Calculated properties

SiO2/Si3N4 stack, Si atom (bonded to 3 N at 1.70 to 1.71 Å and 1 Sb at 2.62 Å; bonded to the added Sb; 4.7 Å into the amorphous Si3N4 from the other interface) at a Si dangling bond (backed by three N) with Sb in place of the Si (charge -2; 6.5 Å into the amorphous Si3N4 from the interface) in a stack
functional: PBEsol ΔSCF on HSE06 geometries
remark: atoms' shifts narrowly missed their lab check; one small model of the interface; the defect has rebonded away from its first site; the frozen core made Si's shifts 12% too large in test molecules
Si 2p core-level shift relative to the same atom in the defect-free structure: -2.27 eV
initial-state Si 2p binding energy shift relative to the same atom in the defect-free structure: -1.79 eV
final-state relaxation contribution to the Si 2p BE shift vs. the same atom with no defect: -0.48 eV

a-InGaZnO (In:Ga:Zn = 2:1:1), O atom (neighbours Zn at 1.89 Å (which has 4 O), Zn at 1.89 Å (4 O), In at 2.06 Å (5 O)), non-defective cell, melt-quench realization 7, spectrum broadened by 1 eV, photon energies calibrated using the experimental ZnO peak
functional: r2SCAN with a full core hole
remark: such values missed their lab check; a learned potential made the glass
photon energy at which the O K-edge absorption cross section first reaches 0.25 Mb: 531.63 eV
intensity-weighted mean energy of the O K-edge absorption (528–548 eV): 538.64 eV
1st peak energy in O K-XANES (of 2 peaks): 535.0 eV
O K-edge absorption peak energy (2nd of 2 peaks): 537.6 eV

θ-TaN(0001), with a full layer of NH in the places of the next N, band of the symmetric Ta-N stretch of NH bonded to three Ta (mixed with the skeletal bend at NH bonded to three Ta; 11 modes per cell), 0.9 nm² supercell
functional: PBEsol
remark: not checked against measurements; this method's intensities are noisy here, and weak ones by twofold or more; an idealized termination
per-cell infrared absorption intensity for light polarized normal to the surface: 0.0 km/mol

MgO (space group Fm-3m), Ti on Mg's site next to a vacancy of O, charge +1, spin 1/2, about C2v symmetry, nucleus: Mg with 5 O at 2.06 to 2.14 Å, 3.0 Å from the atom with the most spin, mean of 2 alike
functional: HSE06
C_Q(²⁵Mg): 1.60 MHz
quadrupolar asymmetry parameter η_Q: 0.65
spin-up minus spin-down electron count in the atom's Voronoi cell: -0.004 electrons
s contribution to the site's PAW-sphere spin magnetisation: -0.001 electrons

isolated gold adatom on the (111) surface of aluminum subjected to 1.5% tensile biaxial strain
functional: r2SCAN+rVV10
remark: not checked against measurements
hopping barrier along the easiest diffusion direction: 0.130 eV
E_a for exchange with a surface atom: 0.538 eV

additional B atom in a-Ti37Al27C36, in one cell, at the highest saddle of the easiest endless path, with nearby atoms Al 2.01, Al 2.03, Al 2.20, Al 2.29, Ti 2.29 Å away, without zero-point energy
functional: RPBE on rescaled r2SCAN geometries
remark: not checked against measurements; a most stable site has a host atom moved to another place, and a lower one may have been missed; for H in metallic glasses such barriers are mostly above the measured ones; a learned potential made the glass
activation energy for diffusion: 2.39 eV

amorphous InGaZnO4 surface with 6.9 OH groups per nm², band of the O-H stretch of OH bonded to Ga and In (2 modes per cell) at the reacting site before the step O-H* + O-AlCl2* → (O)2AlCl* + HCl (earlier: AlCl3 monomer binds at O-H and loses Cl as HCl), 1.2 nm² supercell
functional: r2SCAN+rVV10
remark: not checked against measurements; one small patch, and a learned potential made the glass; other bonds also changed, which the equation doesn't show
per-cell infrared absorption intensity for light polarized normal to the surface: 40 km/mol

F⁻ attack on a MoO2(OH)-OMoO2OH cluster representing MoO3 with Mo–O bond rupture in aqueous medium, microsolvated with 1 extra explicit H₂O, c(etchant) = 1 mol L⁻¹, new group adds to the metal first
functional: B3LYP-D4/C-PCM
remark: this method missed its lab check; the metal has fewer neighbors than in many solids, so may react far more easily than its film; the metal may hold too few waters; with so few waters the barrier may be far off; ωB97M-V's barriers on metals are below measured ones; forms with a further bridge, which can be much lower, were left out
ΔG(lower → upper point) at T = 25 °C using the barrier-determining pair from ωB97M-V: 25.9 kJ/mol

O vacancy close to the SiO2/GaN interface for the two polar orientations of GaN, 1.2 Å inside the a-SiO2 layer, measured from interface 1 with the Ga-face (0001) of GaN
functional: TASK
remark: one site in one model; the same calculation in HSE06 missed its lab check
Fermi level position above the GaN VBM where the stable charge state changes between +2 and 0: 1.72 eV

gaseous Ni(vtms)(CO)2, name: dicarbonyl(vinyltrimethylsilane)nickel
functional: binary-encounter-Bethe (BEB) theory on Hartree-Fock orbitals with an ωB97M-V threshold
remark: not checked against measurements; its ionization threshold is unsure
total cross section for ionization by electron impact at 8 eV: 0.0193 Å²
total cross section for ionization by electron impact at 10 eV: 0.276 Å²
total cross section for ionization by electron impact at 12 eV: 0.826 Å²
total cross section for ionization by electron impact at 15 eV: 2.38 Å²

cleavage of the Sc–N bond by HF in water for the Sc(OH)F(H2O)-NHSc(OH)2(H2O) cluster model of ScN, with 3 extra explicit water molecules and 1 M etchant, route where the new group first attaches to the metal
functional: r2SCAN-D4/SMD//B3LYP-D4
remark: this method missed its lab check; the metal has fewer neighbors than in many solids, so may react far more easily than its film; the metal may hold too few waters; ωB97M-V's barriers on metals are below measured ones; forms with a further bridge, which can be much lower, were left out
Gibbs free energy of activation ΔG‡ at 25 °C for the greatest climb from the reactants or any previously reached minimum: 39.1 kJ/mol
per-bond log10 TST rate (rate in s⁻¹) for 1 M etchant at T = 25 °C: 5.9

the reactant complex of the gas-phase protolysis SnCl2 + CH3SH → Sn(CH3S)Cl + HCl, singlet
functional: ωB97X-D3(BJ)
length of the Sn–Cl bond that is cleaved in the reaction: 2.40 Å
MBO(Sn–Cl) for the bond broken during the reaction: 0.88
length of the H–S bond that is cleaved in the reaction: 1.34 Å
MBO(H–S) for the bond broken during the reaction: 0.95
Sn–S distance (bond formed in the reaction): 2.77 Å
Sn-S Mayer bond order (bond formed by the reaction): 0.44

C (space group #227), substitutional As on the C site at the (111) intrinsic stacking fault, q = 0, impurity together with the carrier it contributes, as at high dopant concentration
functional: r2SCAN (VASP)
remark: not checked against measurements
E_seg at the site nearest the fault plane, negative for binding: -0.253 eV

H:Si(100)-2×1 with both atoms of every dimer singly terminated, reaction Si-H* + BMe3 → Si-BMe2* + CH4 (ligand exchange on a hydrogen-ended surface), 1.18 nm² surface cell
functional: HSE06-D3(BJ)//r2SCAN+rVV10 with a ωB97M-V cluster correction
remark: not checked against measurements
energy change on reactant adsorption (adsorbed minus separated): -0.34 eV
ΔE_rxn (separated reactants → separated products): -0.18 eV
reaction energy from isolated reactants to adsorbed products (before desorption): -0.33 eV
volatile by-product desorption energy: 0.15 eV

p(2×2)-O on Ru(0001) at a quarter monolayer in hcp hollows, band of the W-F stretch of F bonded to W (one mode per cell) at the reacting site after the step WF6 → WF5* + F*, 1.0 nm² supercell
functional: rev-vdW-DF2
remark: the product may have lower forms
⟨d⟩ of the stretching bonds: 1.885 Å

a-InGaZnO (In:Ga:Zn = 1:3:6), O atom (bonded to 2 Ga and 2 Zn; 2.59 Å from the defect) at an O vacancy holding one H (charge -1; as H on metal; the missing O was bonded to 1 Ga and 3 Zn; nearest metals Zn at 1.7 Å, Ga at 1.8 Å, Zn at 2.1 Å, Zn at 2.1 Å and Ga at 3.4 Å)
functional: HSE06 on r2SCAN geometries
remark: such values missed their lab check; a learned potential made the glass; it may ionize in a larger cell; metals trap two of the electrons, and in HSE06 such forms are almost never as stable as charge +1
¹⁷O C_Q: -2.53 MHz

beta-Ga2O3 (space group #12), Hg on the Ga site, charge +1, spin 1, on the Ga site with 6 O at a mean 2.00 Å, about Cs symmetry, nucleus: Hg with 6 O at 2.09 to 2.20 Å, part of the defect and with the most spin
functional: DD-PBE0 on HSE06 geometries
remark: the isotropic part lacks core polarization
isotropic ¹⁹⁹Hg hyperfine coupling a: -1751 MHz
anisotropic ¹⁹⁹Hg hyperfine constant b (A∥ = a + 2b): -18.2 MHz

gas-phase ligand exchange Ir(Me-amd)(CO)2 + Si2H6 → IrH(CO)2 + CH3NC(CH3)N(CH3)SiH2SiH3, Me-amd: N,N'-dimethylacetamidinate
functional: transition-state theory with Eckart tunneling on PBE0-D3(BJ)//ωB97X-D3(BJ)
remark: not checked against measurements
common logarithm of the high-pressure limiting rate coefficient in cm³ molecule⁻¹ s⁻¹ at 100 °C: -25.4
common logarithm of the high-pressure limiting rate coefficient in cm³ molecule⁻¹ s⁻¹ at 200 °C: -21.7
common logarithm of the high-pressure limiting rate coefficient in cm³ molecule⁻¹ s⁻¹ at 300 °C: -20.0
common logarithm of the high-pressure limiting rate coefficient in cm³ molecule⁻¹ s⁻¹ at 400 °C: -19.3

gas-phase reaction TiCl3(OAc) → TiCl3 + OAc
functional: CCSD(T)//PBE0-D3(BJ)
remark: not checked against measurements; the program warned about an electronic state
enthalpy of bond dissociation at 298 K: 406.7 kJ/mol

HfH(NH) adsorbed on HfN(100) exposing both Hf and N atoms
functional: rev-vdW-DF2
Bader net charge Q_ads: -0.58 e
adsorbate-induced work function change, one adsorbate per 1.03 nm²: 0.28 eV
highest harmonic vibrational frequency of the adsorbate: 3434 cm-1

interstitial H near the interface of Si3N4 on Si(111), 3.1 Å into the amorphous Si3N4 from interface 2, bonded to 2 Si at charge +1, bonded to 1 Si at charge -1, Fermi level at the VBM of Si, against H2 molecules
functional: HISS
remark: one site in one model; its depth differs with its charge; not checked against measurements
formation energy (q = -1): 0.27 eV

NbC (space group Fm-3m), Mg migration by the vacancy mechanism, on Nb's site, paired with a vacancy of Nb
functional: r2SCAN
QTAIM (Bader) net atomic charge of Mg at the saddle point: 1.68 e
m_Mg at the TS: 0 μ_B
transition-state relaxation volume: 3.8 Å³
nearest magnesium-carbon distance at the transition state: 2.14 Å
nearest magnesium-niobium distance at the transition state: 2.58 Å

reaction Co(CH3N(CH2)CH2CH2N(CH3)CH3)* → Co* + CH3N(CH2)CH2CH2N(CH3)CH3* on Al/Co-terminated CoAl(110) precovered with 4.4 AlCl per nm², 0.91 nm² surface supercell
functional: RPBE//rev-vdW-DF2
remark: this method puts whole depositions too far uphill
reaction energy at infinite separation of the adsorbed species: 0.06 eV

monoclinic ZrO2 (space group P21/c), Nb on Zr's site next to Y on Zr's site, charge +1, spin 1/2, about C1 symmetry, nucleus: Nb with 7 O at 1.89 to 2.28 Å, part of the defect, 3.69 Å from the atom with the most spin
functional: HSE06
remark: not checked against measurements; the sign means little, as η is near 1
C_Q(⁹³Nb): -70.6 MHz
quadrupolar asymmetry parameter η_Q: 0.95

fluorinated anatase TiO2(101), with 10.3 F per nm², reaction Ti(HCOO)3* + F* + HCOOH(g) → Ti(HCOO)4* + HF(g) at a top Ti atom (originally bonded to 4 O and 2 F), 1.16 nm² cell
functional: rev-vdW-DF2//r2SCAN+rVV10
remark: not checked against measurements
ligand-uptake reaction energy: 0.36 eV

the product complex of the gas-phase ligand exchange MoO2(acac)2 + Zn(C2H5)2 → MoO2(C2H5)(acac) + Zn(C2H5)(acac), singlet; acac: acetylacetonate
functional: ωB97X-D3(BJ)
length of the Mo–O bond that is cleaved in the reaction: 2.53 Å
MBO(Mo–O) for the bond broken during the reaction: 0.16
length of the Zn–C bond that is cleaved in the reaction: 4.11 Å
MBO(Zn–C) for the bond broken during the reaction: 0.00
Mo–C distance (bond formed in the reaction): 2.14 Å
Mo-C Mayer bond order (bond formed by the reaction): 1.08

Zn at the Σ3(111)[1-10] coherent twin boundary in fcc Rh, on Rh sites, solute coverage 3.2 atoms/nm²
functional: r2SCAN + Landauer transport
remark: this method missed its lab check on pure metals' clean boundaries; may not be converged
Δγ_GB (specific resistance change from the clean GB): 0.183 fΩ m²
specific resistance: 0.257 fΩ m²
mean electron reflectivity: 36.2 %
area-normalised Landauer conductance, G/A: 1.411 ×10¹⁵ S/m²

GeO2 with an amorphous structure, reaction Ge-O + HBr → Ge-Br + H-O of one molecule with one Ge-O bond, for one 1.75 Å Ge–O bond chosen for its low-energy transition state, attacked Ge coordinated by 4 O, leaving O by 2 Ge, Ge–O–Ge angle 127°
functional: PBE0-D3(BJ) on r2SCAN+rVV10 geometries
remark: a learned potential made the glass; the highest of 2 saddles
calculated E_g (Γ point, TS): 3.88 eV

SiH2I2 adsorbed on Co/Si-terminated CoSi(100) precovered with 1.3 iPr-amd per nm², 1.56 nm² cell, iPr-amd: N,N'-diisopropylacetamidinate
functional: rev-vdW-DF2
remark: this method missed its lab check on clean surfaces; an adsorbate has partly split; an adsorbed state may be short-lived; it may split as it lands; the clean surface's cell may differ in width
adsorption energy difference from the bare surface (positive if weaker): 0.40 eV

interstitial Sn in amorphous W64B20N16, relaxed from the largest voids, site-averaged
functional: PBEsol on r2SCAN geometries
remark: not checked against measurements; a learned potential made the glass; an estimate, as the glass settled further at some sites
solution energy referenced to bulk Sn: 1.57 eV

a parallel bilayer of CdCl2 on SnSe2 in AbC BcA stacking, sites lettered from the bottom, anions in capitals, strained to a common lattice
functional: rev-vdW-DF2
remark: not checked against measurements; sensitive to the choice of valence shells
relative energy with respect to AbC AbC stacking: 4.22 meV per unit cell
interlayer spacing d (between the facing atomic planes): 3.103 Å

rhombohedral LaAlO3 (space group #167), Si on the Al site adjacent to an Al monovacancy, charge -2, atom: O with 1 Al at 1.81 Å and 4 La at 2.40 to 2.71 Å, 2.0 Å from the defect
functional: PBEsol ΔSCF on r2SCAN geometries
remark: such values missed their lab check
ΔBE(O 1s) vs. defect-free bulk: -1.01 eV